{"compound": "TiNbO4", "space_group": "I-4m2", "system": "+3.6% biaxial strain in the (001) plane, other dimensions held", "method": "DFT (PBE)", "magnetization M [μB/atom]": 0.1}